Computed values

r2SCAN gives SrAgO2 [C2/m] a total magnetic moment per atom of 0.00 μB per atom.